Computed values

At the HSEsol level, a Cu atom occupying a Pt lattice site (next to 3 Al and 5 Ru) in Ru3Pt4NiAl4 (Cm, no. 8) (sublattice concentration 1/12) shows a density of electronic states g(E) within roughly 0.4 eV on either side of the Fermi level of 0.470 states/eV per atom.
At the r2SCAN-L level, Sn substituting for Rh in PuRh3 (Pm-3m) (1 in 24) (remark: doubtful: it includes the strain energy of another functional's geometry) shows a substitution energy E_sub of -13.2 eV.